PbSnO₃ (perovskite), space group R3c, zero stress, pseudocubic axes with a ≤ b ≤ c / LDA (remark: the same calculation in r2SCAN+rVV10 missed its lab check; the cell is polar, so this may be a frozen ferroelectric's response) / relative weight of the soft mode in the phonon part of the permittivity (E ∥ b): 0.26 / Δε_soft/ε_ion along c: 0.26